Simulation summary

Task: estimate the HSE06 on r²SCAN+rVV10 geometries result for charge-compensated Y/Gd co-doped polar orthorhombic HfO$_{2}$ (Pca2_1) with Y on 6.25% and Gd on 6.25% of cation sites and vacancies on 3.12% of O sites (stress-free, one quasi-random Hf28Y2Gd2O62 cell, uniform polarization reversal with oxygen crossing the cation planes, through Pbcm) (remark: not checked against measurements).
Answer: switching barrier 204.7 meV per formula unit

Task: estimate the DFT (LDA) result for wurtzite-structure GaN containing 16.7 at.% zinc and 16.7 at.% silicon relative to total cations ((0001) film at +2% biaxial strain, one quasi-random Ga32Zn8Si8N48 cell, lowest unconstrained path found for polarization reversal in 48 formula units) (remark: not checked against measurements).
Answer: switching barrier 98.4 meV per formula unit

Task: estimate the r²SCAN+rVV10 result for vacancy-compensated La-doped Pca2₁ HfO$_{2}$, La on 12.5% of cation sites and vacancies on 3.12% of O sites ((001) film at +2% biaxial strain, one quasi-random Hf28La4O62 cell, uniform polarization reversal with oxygen crossing the cation planes, through Pbcm) (remark: not checked against measurements; the polar phase is strongly distorted; includes an atom's hop to another site).
Answer: switching barrier 177.4 meV per formula unit, energy of the reversed state relative to the start, with the dopants left in place 49.4 meV per formula unit and spontaneous polarization (half the charge switched along c) 77.3 μC/cm²

Task: estimate the r²SCAN+rVV10 result for Sr-doped ferroelectric HfO$_{2}$ (Pca21, 6.25% cation substitution, 3.12% of O sites vacant for charge compensation) with dopants filling adjacent (001) cation planes one after another (stress-free, Hf30Sr2O62 cell, uniform polarization reversal with oxygen crossing the cation planes, through Pbcm) (remark: not checked against measurements).
Answer: switching barrier 156.7 meV per formula unit, energy of the reversed state relative to the start, with the dopants left in place -0.1 meV per formula unit and spontaneous polarization (half the charge switched along c) 59.8 μC/cm²

Task: estimate the DFT (r2SCAN) result for non-centrosymmetric orthorhombic Pca21 HfO$_{2}$ co-substituted with N on 1.56% of the anion positions and F on 1.56% of the anion positions (stress-free, Hf32O62NF cell, uniform polarization reversal with oxygen crossing the cation planes, through Pbcm) (remark: not checked against measurements).
Answer: switching barrier 176.3 meV per formula unit, energy of the reversed state relative to the start, with the dopants left in place 3.4 meV per formula unit and spontaneous polarization (half the charge switched along c) 68.5 μC/cm²

Q: What does HSE06 on r²SCAN+rVV10 geometries give for wurtzite-phase ZnO in which selenium occupies 8.33% of the anion positions (stress-free, Zn48O44Se4 cell, uniform polarization reversal through the layered hexagonal structure) (remark: not checked against measurements)?
A: The switching barrier is 190.7 meV per formula unit.

Task: estimate the r²SCAN+rVV10 result for wurtzite-structure AlN containing 25 at.% calcium and 25 at.% tin relative to total cations (stress-free, one quasi-random Al24Ca12Sn12N48 cell, uniform polarization reversal through the layered hexagonal structure) (remark: not checked against measurements).
Answer: switching barrier 207.0 meV per formula unit, energy of the reversed state relative to the start, with the dopants left in place -3.4 meV per formula unit and spontaneous polarization (half the charge switched along c) 109.4 μC/cm²

Task: estimate the r²SCAN+rVV10 result for zinc-doped wurtzite BeO (4.17% of cation sites) (stress-free, one quasi-random Be46Zn2O48 cell, lowest unconstrained path found for polarization reversal in 48 formula units) (remark: not checked against measurements).
Answer: switching barrier 56.9 meV per formula unit

Task: estimate the DFT (LDA) result for polar orthorhombic (Pca21) HfO$_{2}$ with Y on 6.25% of the cation sites and Mo on 3.12% of the cation sites (stress-free, one quasi-random Hf29Y2MoO64 cell, lowest unconstrained path found for polarization reversal in 32 formula units) (remark: not checked against measurements).
Answer: switching barrier 48.8 meV per formula unit

Q: What does r²SCAN+rVV10 give for wurtzite-structure Al$_{0.67}$Sc$_{0.33}$N containing 2.08 at.% calcium and 2.08 at.% silicon relative to total cations (stress-free, one quasi-random Al30Sc16SiCaN48 cell, lowest unconstrained path found for polarization reversal in 48 formula units) (remark: not checked against measurements)?
A: The switching barrier is 69.8 meV per formula unit.

Task: estimate the DFT (LDA) result for wurtzite-structure GaN containing 8.33 at.% magnesium and 8.33 at.% titanium relative to total cations ((0001) film at +2% biaxial strain, one quasi-random Ga40Mg4Ti4N48 cell, uniform polarization reversal through the layered hexagonal structure) (remark: not checked against measurements).
Answer: switching barrier 348.0 meV per formula unit, energy of the reversed state relative to the start, with the dopants left in place 2.7 meV per formula unit and spontaneous polarization (half the charge switched along c) 124.9 μC/cm²

Q: What does DFT (LDA) give for polar orthorhombic (Pca21) HfO$_{2}$ with La on 6.25% of the cation sites and Ta on 6.25% of the cation sites ((001) film at 0% biaxial strain, one quasi-random Hf28La2Ta2O64 cell, uniform polarization reversal with the polar and spacer layers swapping roles) (remark: not checked against measurements)?
A: The switching barrier is 54.0 meV per formula unit, the energy of the reversed state relative to the start, with the dopants left in place is -3.3 meV per formula unit and the spontaneous polarization (half the charge switched along c) is 54.5 μC/cm².